Computed values

Compound & Symmetry & System & Theory & Remark & Result \\
\hline
As3In7P3Sb & Imm2 & Se at the P position (SeP) (site 2 of 3), 1 in 6 & vdW-DF-C09 & doubtful: it includes the strain energy of another functional's geometry & substitution energy -0.06 eV \\
Au3Rh2Zn4 & P-3m1 & (10-10)-oriented surface, 11.1 Å film & r²SCAN+SOC & doubtful: it includes the strain energy of another functional's geometry & surface energy 1.57 J/m2 \\
PdSi2Y3Zn3 & P-62m & - & PET-OMat-S (machine-learned potential) & - & formation energy -0.71 eV/atom \\
AlAu2 & Fm-3m & (110)-oriented surface, 17.0 Å film & DFT-r2SCAN & - & surface energy 0.93 J/m2 \\
PtNi3 & I4/mmm & (100) surface, 5.4 Å film & HSEsol & doubtful: the cells may be in different spin or electronic states, so their differences needn't come from the stated change & density of states within about 0.2 eV of the Fermi level 0.250 states/eV per atom; spin polarisation near the Fermi level -10.22 %; largest spin moment on one atom 1.216 μB \\
Ni3Sn & P63/mmc & Bi substituting for Sn, 1 in 6 & DFT-r2SCAN & doubtful: the average over energy may be far from the value at the Fermi level itself, and can even change the other way & density of states within about 0.4 eV of the Fermi level 0.800 states/eV per atom \\
C8Hf2Mo3Ta3 & P1 & neutral Ta-site vacancy (VTa) (site 3 of 3), 32-atom cell & DFT-r2SCAN & doubtful: the cells may differ in a second way, such as a distortion that only some of them made, so their differences needn't come from the stated change & largest shift of a host atom 0.233 Å \\
AgCu2PS4 & Pmn21 & Pd substituting for Cu, 6.25% Pd & PBEsol+DMFT & - & largest lasting moment of a d shell in the paramagnet 0.033 μB; largest instantaneous moment of a d shell 0.451 μB \\